DFT results

1. GaHf<sub>2</sub>B<sub>6</sub> (#191): hybrid DFT (HSE06) elastic constant C33 239.4 GPa, elastic constant C44 157.9 GPa, Poisson's ratio (Hill average) 0.208, longitudinal speed of sound in a polycrystal 6.475 km/s, transverse speed of sound in a polycrystal 3.930 km/s, elastic Debye temperature 605.9 K
2. BN (F-43m), +1.2% uniaxial strain along [001]: hybrid DFT (HSE06) calculated band gap 5.67 eV [observed: unstrained BN (zincblende, F-43m): band gap 6.4 eV (300 K, indirect)]
3. ZnBe<sub>2</sub> (#227): PET-OMat-S (machine-learned potential) energy of formation 0.04 eV per atom
4. Ge4SF6 (R3), at 1.5 GPa: N12-SX calculated band gap 3.98 eV
5. Zn<sub>2</sub>CaSrCl<sub>8</sub> (#82): DFT (r2SCAN) volume 24.4 Å³ per atom
6. CaMgO<sub>2</sub> (#166), under biaxial strain of -2.4% in the (0001) plane, other dimensions fixed: DFT (r2SCAN) lowest optical phonon at the zone centre (negative if imaginary) 231.5 cm⁻¹, mean electronic relative permittivity 3.384, long-wavelength refractive index (mean over directions) 1.840, birefringence (extraordinary less ordinary index) 0.011
7. α-NaFeO2-type HfSrN<sub>2</sub>: DFT-LDA (remark: without LO-TO splitting) top optical phonon 622 cm⁻¹
8. Zr<sub>2</sub>SiAsTe<sub>2</sub> (#115), under biaxial strain of +2.25% in the (001) plane, other dimensions fixed: HSE06+D3(BJ) (remark: without LO-TO splitting) top optical phonon 351 cm⁻¹
9. CaAl2C2 (P-3m1): DFT (PBEsol) bulk modulus 130 GPa
10. ZnNa<sub>2</sub>SiSe<sub>2</sub>S<sub>2</sub> (#5): DFT (PBEsol) density 3.289 g/cm³, mean distance to the nearest neighbour 2.367 Å, lattice constant a 8.766 Å, lattice constant b 8.719 Å, lattice constant c 6.403 Å, β of the conventional cell 131.8 °
11. AlLuLi<sub>2</sub>O<sub>4</sub> (#121): mBJ (remark: doubtful) hole mass (harmonic mean over directions) 1.748 m_e
12. V<sub>2</sub>Nb<sub>3</sub>HfN<sub>6</sub> (#156): DFT (PBEsol) volume 9.9 Å³ per atom